{"formula": "zinc-blende gallium arsenide", "case": "antisite As on the Ga sublattice, charge +1, spin 1/2, about Td symmetry, nucleus: As with 3 Ga at 2.47 to 2.48 Å and 1 As at 2.54 Å, with the most spin, mean of 4 alike", "xc": "DD-PBE0 on HSE06 geometries", "⁷⁵As nuclear quadrupole coupling constant [MHz]": 123, "spin-up minus spin-down electron count in the atom's Voronoi cell [electrons]": 0.151}
{"formula": "α-quartz SiO2", "sg": "P3221", "case": "As on Si's site next to P on Si's site, charge +1, spin 1/2, about C1 symmetry, nucleus: As with 4 O at 1.72 to 2.01 Å, part of the defect and with the most spin", "xc": "r²SCAN on HSE06 geometries", "remark": "this charge is never the stable one", "⁷⁵As nuclear quadrupole coupling constant [MHz]": -102, "spin-up minus spin-down electron count in the atom's Voronoi cell [electrons]": 0.381}
{"formula": "diamond cubic silicon", "case": "As–Zn complex (As_Si–Zn_Si), charge +1, spin 1, about C3v symmetry, nucleus: As with 3 Si at 2.39 Å and 1 Zn at 2.44 Å, part of the defect, 2.44 Å from the atom with the most spin", "xc": "DD-PBE0 on HSE06 geometries", "remark": "the ground state is unsure; probably depends on the cell's size", "⁷⁵As nuclear quadrupole coupling constant [MHz]": -101, "spin-up minus spin-down electron count in the atom's Voronoi cell [electrons]": 0.011}